Simulation summary

| Crystal | System | Theory | Remark | Nuclear quadrupole coupling constant C_Q of ¹⁷O [MHz] |
|---|---|---|---|---|
| amorphous InGaZnO4 of low density (5.24 g/cm³) | O atom (bonded to 1 In and 2 Ga; to 2 In, 1 Ga and 1 Zn without the defect; 2.85 Å from the defect) at an O vacancy holding two H (charge +2; as one H on metal and a hydroxyl; the missing O was bonded to 2 In and 2 Zn; nearest metals Zn at 1.9 Å, Zn at 2.0 Å, In at 2.3 Å, In at 2.7 Å and Ga at 3.5 Å) | HSE06 on r2SCAN geometries | such values missed their lab check; a learned potential made the glass | 6.15 |